When Ba2CrN3 (space group Cmce) is calculated with r2SCAN meta-GGA, the number of electrons in occupied 5p states per Ba atom is 5.9, the occupied Ba 5p band centre relative to EF is -13.77 eV, the number of electrons in occupied 3d states per Cr atom is 4.3, the occupied Cr 3d band centre relative to EF is -4.37 eV, the number of electrons in occupied 2p states per N atom is 4.3 and the occupied N 2p band centre relative to EF is -3.76 eV.
When ScZr2In (space group Cmcm, orthorhombic) is calculated with r2SCAN meta-GGA, the number of electrons in occupied 3d states per Sc atom is 1.8, the occupied Sc 3d band centre relative to EF is -1.24 eV, the number of electrons in occupied 4d states per Zr atom is 3.1, the occupied Zr 4d band centre relative to EF is -1.29 eV, the number of electrons in occupied 5s states per In atom is 1.2 and the occupied In 5s band centre relative to EF is -6.08 eV.
When AuZnGe (space group F-43m, cubic) is calculated with r2SCAN meta-GGA, the number of electrons in occupied 4p states per Ge atom is 3.2 and the occupied Ge 4p band centre relative to EF is -3.47 eV.
When K2Li2HfS4 (space group C2/m, monoclinic) is calculated with r2SCAN meta-GGA, the number of electrons in occupied 3p states per K atom is 6.0, the occupied K 3p band centre relative to the VBM is -13.28 eV, the number of electrons in occupied 5d states per Hf atom is 2.5, the number of electrons in occupied 3p states per S atom is 5.1 and the occupied S 3p band centre relative to the VBM is -1.76 eV.
We ran r2SCAN meta-GGA on wurtz-stannite Li2CdGeO4 and found that its number of electrons in occupied 2p states per O atom is 5.2 and its occupied O 2p band centre relative to the VBM is -1.62 eV.
We ran r2SCAN meta-GGA on AgMg(SeO3)2 (space group C2/m) and found that its number of electrons in occupied 4d states per Ag atom is 9.4, its occupied Ag 4d band centre relative to the VBM is -3.42 eV, its number of electrons in occupied 4p states per Se atom is 2.1, its occupied Se 4p band centre relative to the VBM is -5.15 eV, its number of electrons in occupied 2p states per O atom is 5.0 and its occupied O 2p band centre relative to the VBM is -3.06 eV.
We ran r2SCAN+rVV10 on AmCl3·6H2O (space group P2/c) and found that its number of electrons in occupied 1s states per H atom is 0.4, its occupied H 1s band centre relative to the VBM is -8.02 eV, its number of electrons in occupied 3p states per Cl atom is 5.5 and its occupied Cl 3p band centre relative to the VBM is -2.38 eV.
When Sr2RhIrAl4 (space group Amm2, orthorhombic) is calculated with r2SCAN meta-GGA, the number of electrons in occupied 4d states per Rh atom is 8.7, the occupied Rh 4d band centre relative to EF is -2.61 eV, the number of electrons in occupied 5d states per Ir atom is 8.4, the occupied Ir 5d band centre relative to EF is -2.80 eV, the number of electrons in occupied 3p states per Al atom is 2.3 and the occupied Al 3p band centre relative to EF is -2.78 eV.
We ran r2SCAN meta-GGA on Ca2NiRh4As3 (space group P-4m2, tetragonal) and found that its number of electrons in occupied 4p states per As atom is 3.7 and its occupied As 4p band centre relative to EF is -4.48 eV.
We ran r2SCAN meta-GGA on MgIrAgZn (space group F-43m, cubic) and found that its number of electrons in occupied 5d states per Ir atom is 8.7, its occupied Ir 5d band centre relative to EF is -2.16 eV, its number of electrons in occupied 4d states per Ag atom is 9.9, its occupied Ag 4d band centre relative to EF is -5.47 eV, its number of electrons in occupied 3d states per Zn atom is 10 and its occupied Zn 3d band centre relative to EF is -7.33 eV.
We ran r2SCAN meta-GGA on La2Au4InSn3 (space group P-4m2, tetragonal) and found that its number of electrons in occupied 5s states per In atom is 1.3, its occupied In 5s band centre relative to EF is -5.81 eV, its number of electrons in occupied 5p states per In atom is 2.2, its occupied In 5p band centre relative to EF is -3.37 eV, its number of electrons in occupied 5s states per Sn atom is 1.5 and its occupied Sn 5s band centre relative to EF is -7.83 eV.
We ran r2SCAN meta-GGA on Mg2HF3 (space group Amm2, orthorhombic) and found that its number of electrons in occupied 1s states per H atom is 1.7, its occupied H 1s band centre relative to the VBM is -0.77 eV, its number of electrons in occupied 2p states per F atom is 5.9 and its occupied F 2p band centre relative to the VBM is -3.92 eV.
When Ba2Au5In3 (space group Ibam, orthorhombic) is calculated with r2SCAN meta-GGA, the number of electrons in occupied 5p states per Ba atom is 6.0, the occupied Ba 5p band centre relative to EF is -13.93 eV, the number of electrons in occupied 5d states per Au atom is 9.7, the occupied Au 5d band centre relative to EF is -4.59 eV, the number of electrons in occupied 5s states per In atom is 1.5 and the occupied In 5s band centre relative to EF is -5.58 eV.
We ran r2SCAN+U+rVV10 on KSr3Cu4Cl12 (space group R32, rhombohedral) and found that its number of electrons in occupied 3p states per K atom is 6.0, its occupied K 3p band centre relative to EF is -12.70 eV, its number of electrons in occupied 3d states per Cu atom is 9.7, its occupied Cu 3d band centre relative to EF is -1.99 eV, its number of electrons in occupied 3p states per Cl atom is 5.7 and its occupied Cl 3p band centre relative to EF is -2.86 eV.
We ran r2SCAN+rVV10 on BaSrNi3 (space group P3m1, trigonal) and found that its number of electrons in occupied 5p states per Ba atom is 6.0, its occupied Ba 5p band centre relative to EF is -14.11 eV, its number of electrons in occupied 3d states per Ni atom is 9.0 and its occupied Ni 3d band centre relative to EF is -1.78 eV.
When CsMnSb (space group P4/nmm, tetragonal) is calculated with r2SCAN+rVV10, the number of electrons in occupied 5p states per Sb atom is 4.6 and the occupied Sb 5p band centre relative to the VBM is -1.81 eV.